Computed values

r2SCAN run on CaAl2Si2 (P-3m1) finished: energy cost of the most favourable interchange of two atoms of different species = 1.84 eV
r2SCAN run on TiCuSi (Pnma) finished: energy cost of the most favourable interchange of two atoms of different species = 1.49 eV
r2SCAN+rVV10 run on InAs finished: energy cost of the most favourable interchange of two atoms of different species = 2.57 eV
r2SCAN run on Os2Ge (#62) finished: energy cost of the most favourable interchange of two atoms of different species = 0.44 eV
r2SCAN run on Sc2MnOs3 (P63/mmc) finished: energy cost of the most favourable interchange of two atoms of different species = -0.06 eV
r2SCAN run on Fe6CoAl (#123) finished: energy cost of the most favourable interchange of two atoms of different species = -0.17 eV
r2SCAN run on Fe5Co (#164), elements: metals finished: energy cost of the most favourable interchange of two atoms of different species = -0.08 eV
r2SCAN+rVV10 run on CsNaSe (P4/nmm) finished: energy cost of the most favourable interchange of two atoms of different species = 1.83 eV
r2SCAN run on CoIr (Pmma), elements: metals finished: energy cost of the most favourable interchange of two atoms of different species = 0.20 eV
r2SCAN+rVV10 run on Ho4OsGe (#62), elements: metals finished: energy cost of the most favourable interchange of two atoms of different species = 0.98 eV
r2SCAN run on ZrPdSn (F-43m) (remark: another defect is cheaper) finished: energy cost of the most favourable interchange of two atoms of different species = 4.70 eV
r2SCAN+rVV10 run on AuIrTe4 (#10) finished: energy cost of the most favourable interchange of two atoms of different species = 1.31 eV
r2SCAN run on KAgZrS3 (#63), elements: metals finished: energy cost of the most favourable interchange of two atoms of different species = 0.48 eV
r2SCAN run on Mg3Ga (#221), elements: metals finished: energy cost of the most favourable interchange of two atoms of different species = 0.46 eV
r2SCAN+rVV10 run on AgGaGeSe4 (I-4) finished: energy cost of the most favourable interchange of two atoms of different species = 0.35 eV
r2SCAN+rVV10 run on La2AlSb4 (#115) (remark: another defect is cheaper) finished: energy cost of the most favourable interchange of two atoms of different species = 2.11 eV